Simulation summary

formula & space group & system & expt. & theory & remark & result \\
\hline
tetragonal Ru$_2$Al$_3$ & I4/mmm & neutral aluminum vacancy (next to 6 Al and 8 Ru), 45 atoms/cell & - & LAK & - & D(E) averaged from about 0.4 eV below to about 0.4 eV above E$_F$ 0.332 states/eV per atom \\
TlYS2 & R-3m & (11-20) surface, 7.9 Å film & - & HSE06@PBE & - & ionisation energy 5.2 eV \\
ZrSnSe$_4$ & - & neutral tin vacancy in a sheet, 36 atoms/cell & - & DFT (PBE) & - & ionisation energy 6.0 eV \\
monoclinic Sn$_2$Si$_3$Ge$_5$ & Cm & substitutional indium impurity at the silicon site (site 2 of 3), 1/9 substitution & - & MACE-MPA-0 (machine-learned potential) & - & substitutional energy 0.2 eV \\
cubic CsRbSnCl$_6$ & F-43m & - & - & MACE-MPA-0 (machine-learned potential) & - & modulus of rigidity (Hill average) 5.12 GPa; Young's modulus E in the Hill approximation 12.65 GPa; largest normal-mode wavenumber at the simulation cell's Brillouin-zone center 286.9 cm^-1; mixing energy relative to Cs$_2$SnCl$_6$ and Rb$_2$SnCl$_6$ in the Fm-3m structure 1.596 meV per atom; VRH Poisson's ratio 0.236; polycrystalline P-wave velocity 2.202 km s⁻¹ \\
cubic PdAu & Pm-3m & (110) slab, 11.4 Å slab & - & DFT-LDA & doubtful: it includes the strain energy of another functional's geometry & surface energy 1.8 J/m2 \\
cubic Nb$_3$Au & Pm-3n & - & Debye temperature 280 K (A15, calorimetric) & DFT (PBEsol) & - & VRH Poisson's ratio 0.336; polycrystalline P-wave velocity 5.206 km s⁻¹; v$_t$ (polycrystal) 2.588 km s⁻¹; Debye temperature from elastic constants 333.6 K \\
monoclinic InGaO$_3$ & - & (100) slab, 19.1 Å slab & - & DFT (PBEsol) & - & electron affinity χ 5.0 eV \\
cubic Li$_4$Cl$_3$F & Pm-3m & - & - & DFT (PBE) & - & density 2.090 g/cm^3; avg. NN distance r$_{NN}$ 2.477 Å; cell parameter a 4.955 Å; avg. distance from F to its 6 NNs 2.477 Å; avg. distance from Cl to its 6 NNs 2.477 Å \\
Ti2CSn MAX phase & P63/mmc & under +1.6% of biaxial strain in the (0001) plane (on the ordered crystal's own axes) & - & r2SCAN meta-GGA & - & D(E) averaged from about 0.4 eV below to about 0.4 eV above E$_F$ 0.474 states/eV per atom \\
trigonal Pb$_3$C$_2$Ge & P3m1 & - & - & PBE+D3(BJ) & - & D(E) averaged from about 0.4 eV below to about 0.4 eV above E$_F$ 0.258 states/eV per atom \\
rhombohedral GaAlO$_3$ & R-3 & (0001) slab, 8.9 Å slab & - & DFT (PBE) & - & ionisation energy 6.5 eV \\
rock salt hafnium(III) nitride & - & - & - & PW91 & - & D(E) averaged from about 0.2 eV below to about 0.2 eV above E$_F$ 0.310 states/eV per atom; average v$_F$ 10.70 10⁵ m/s \\
zinc blende cadmium(II) sulfide & - & - & a = 5.83 Å (zincblende, 300 K), density 4.82 g/cm³ (cubic) & DFT (PBE) & - & cell parameter a 5.932 Å; density 4.596 g/cm^3; avg. NN distance r$_{NN}$ 2.569 Å; avg. distance from S to its 4 NNs 2.569 Å \\
orthorhombic OsRuB$_4$ & Pmm2 & - & - & r2SCAN meta-GGA & - & formation energy from the elements -0.3 eV atom⁻¹ \\
CuAu-type NiPt & - & (110) slab, 7.7 Å slab & - & DFT (PBE) & - & avg. NN distance r$_{NN}$ 2.593 Å; film thickness measured between the outermost atomic centers 5.703 Å; shortest interatomic distance 2.579 Å \\